First-principles data

BiIn12Sb3O28 [C2/m] by HSE06 => ΔH_f -1.44 eV per atom
Bi3InS6 [R3m] by HSE06+D3 => ΔH_f -0.46 eV per atom
AgZnInTe3 [Cm] by r2SCAN => ΔH_f -0.43 eV per atom
NaNi2O4 [P2/m] by r²SCAN+U => ΔH_f -1.14 eV per atom
ζ-Cu10Sn3 [P63/m] by r²SCAN+rVV10 => ΔH_f 0.01 eV per atom
YFe5Al7 [Imm2] by r2SCAN => ΔH_f -0.36 eV per atom
LaCu2Ga3 [P6/mmm] by r2SCAN => ΔH_f -0.47 eV per atom
Lu2ZrO5 [C2/c] by HSE06 => ΔH_f -3.60 eV per atom